Simulation summary

- LaPd2Si2 in I4/mmm: r²SCAN + Boltzmann transport (remark: this method missed its lab check) electron mean free path at 295 K, as ρλ over the phonon-limited resistivity (along a) 6.15 nm, electron mean free path at 295 K, as ρλ over the phonon-limited resistivity (along c) 8.14 nm, current-weighted electron mean free path at 295 K (along a) 7.26 nm, current-weighted electron mean free path at 295 K (along c) 8.86 nm
- TaB in Cmcm: PBEsol + Boltzmann transport (remark: the same calculation in r2SCAN missed its lab check) electron mean free path at 295 K, as ρλ over the phonon-limited resistivity (along a) 17.1 nm, electron mean free path at 295 K, as ρλ over the phonon-limited resistivity (along b) 16.6 nm, electron mean free path at 295 K, as ρλ over the phonon-limited resistivity (along c) 17.3 nm, current-weighted electron mean free path at 295 K (along a) 18.8 nm, current-weighted electron mean free path at 295 K (along b) 18.1 nm, current-weighted electron mean free path at 295 K (along c) 18.6 nm
- C54 TiGe2, cell axes in order of increasing length a, b, c: RPBE + Boltzmann transport (remark: the same calculation in r2SCAN missed its lab check) electron mean free path at 295 K, as ρλ over the phonon-limited resistivity (along a) 8.74 nm, electron mean free path at 295 K, as ρλ over the phonon-limited resistivity (along b) 8.53 nm, electron mean free path at 295 K, as ρλ over the phonon-limited resistivity (along c) 10.1 nm, current-weighted electron mean free path at 295 K (along a) 9.55 nm, current-weighted electron mean free path at 295 K (along b) 9.48 nm, current-weighted electron mean free path at 295 K (along c) 11.1 nm
- C49 HfSi2: PBEsol + Boltzmann transport (remark: the same calculation in r2SCAN missed its lab check) electron mean free path at 295 K, as ρλ over the phonon-limited resistivity (along a) 15.5 nm, electron mean free path at 295 K, as ρλ over the phonon-limited resistivity (along b) 12.0 nm, electron mean free path at 295 K, as ρλ over the phonon-limited resistivity (along c) 15.0 nm, current-weighted electron mean free path at 295 K (along a) 17.2 nm, current-weighted electron mean free path at 295 K (along b) 13.0 nm, current-weighted electron mean free path at 295 K (along c) 16.5 nm
- Cu2HfIn in Fm-3m: r²SCAN+SOC + Boltzmann transport (remark: the same calculation in r2SCAN missed its lab check) electron mean free path at 295 K, as ρλ over the phonon-limited resistivity 9.60 nm, current-weighted electron mean free path at 295 K 9.80 nm
- SrAg5 in P6/mmm: r²SCAN + Boltzmann transport (remark: this method missed its lab check) electron mean free path at 295 K, as ρλ over the phonon-limited resistivity (along a) 14.8 nm, electron mean free path at 295 K, as ρλ over the phonon-limited resistivity (along c) 17.8 nm, current-weighted electron mean free path at 295 K (along a) 16.5 nm, current-weighted electron mean free path at 295 K (along c) 17.7 nm
- hexagonal Ti5Si3: PBEsol + Boltzmann transport (remark: the same calculation in r2SCAN missed its lab check) electron mean free path at 295 K, as ρλ over the phonon-limited resistivity (along a) 4.43 nm, electron mean free path at 295 K, as ρλ over the phonon-limited resistivity (along c) 5.52 nm, current-weighted electron mean free path at 295 K (along a) 4.66 nm, current-weighted electron mean free path at 295 K (along c) 5.81 nm
- LuNi2Ge2 in I4/mmm: PBEsol + Boltzmann transport (remark: the same calculation in r2SCAN missed its lab check) electron mean free path at 295 K, as ρλ over the phonon-limited resistivity (along a) 3.98 nm, electron mean free path at 295 K, as ρλ over the phonon-limited resistivity (along c) 5.25 nm, current-weighted electron mean free path at 295 K (along a) 5.10 nm, current-weighted electron mean free path at 295 K (along c) 5.97 nm
- Heusler Cu2HfAl in Fm-3m: r²SCAN+SOC + Boltzmann transport (remark: the same calculation in r2SCAN missed its lab check) electron mean free path at 295 K, as ρλ over the phonon-limited resistivity 9.01 nm, current-weighted electron mean free path at 295 K 9.14 nm
- Cu2As in P4/nmm: r²SCAN + Boltzmann transport (remark: this method missed its lab check) electron mean free path at 295 K, as ρλ over the phonon-limited resistivity (along a) 7.59 nm, electron mean free path at 295 K, as ρλ over the phonon-limited resistivity (along c) 7.85 nm, current-weighted electron mean free path at 295 K (along a) 8.02 nm, current-weighted electron mean free path at 295 K (along c) 7.96 nm
- hexagonal close-packed Ru: r²SCAN + Boltzmann transport electron mean free path at 295 K, as ρλ over the phonon-limited resistivity (along a) 7.34 nm, electron mean free path at 295 K, as ρλ over the phonon-limited resistivity (along c) 7.04 nm, current-weighted electron mean free path at 295 K (along a) 8.98 nm, current-weighted electron mean free path at 295 K (along c) 8.51 nm
- Li2PtIn in F-43m: r²SCAN+SOC + Boltzmann transport (remark: the same calculation in r2SCAN missed its lab check) electron mean free path at 295 K, as ρλ over the phonon-limited resistivity 10.3 nm, current-weighted electron mean free path at 295 K 10.9 nm
- CaNi2Si2 in I4/mmm: r²SCAN + Boltzmann transport (remark: this method missed its lab check) electron mean free path at 295 K, as ρλ over the phonon-limited resistivity (along a) 6.46 nm, electron mean free path at 295 K, as ρλ over the phonon-limited resistivity (along c) 9.43 nm, current-weighted electron mean free path at 295 K (along a) 7.16 nm, current-weighted electron mean free path at 295 K (along c) 9.98 nm
- CsCl-type ScAg: PBEsol + Boltzmann transport (remark: the same calculation in r2SCAN missed its lab check) electron mean free path at 295 K, as ρλ over the phonon-limited resistivity 4.77 nm, current-weighted electron mean free path at 295 K 4.96 nm
- γ-TiAl: PBEsol + Boltzmann transport (remark: the same calculation in r2SCAN missed its lab check) electron mean free path at 295 K, as ρλ over the phonon-limited resistivity (along a) 5.03 nm, electron mean free path at 295 K, as ρλ over the phonon-limited resistivity (along c) 3.50 nm, current-weighted electron mean free path at 295 K (along a) 5.48 nm, current-weighted electron mean free path at 295 K (along c) 5.12 nm
- L12 NbRu3 in Pm-3m: PBEsol + Boltzmann transport (remark: the same calculation in r2SCAN missed its lab check; the mean free path is too short for Boltzmann transport to be reliable) electron mean free path at 295 K, as ρλ over the phonon-limited resistivity 4.00 nm, current-weighted electron mean free path at 295 K 5.23 nm